Compound & Space group & Functional & Result \\
\hline
Mg3PN & Pm-3m & r2SCAN shifted to the HSE06 gap & optical absorption coefficient for vertical transitions at a wavelength of 589 nm 0.00 per μm; maximum theoretical PV efficiency for a 0.5-micrometer-thick absorber (direct absorption only) 12.0 % \\
Sr-Pd-Zn-Al compound Sr2Pd3Zn4Al & P-4m2 & DFT-r2SCAN & interband ε_2 at 3 eV 6.5; interband ε_2 at 5 eV 3.7 \\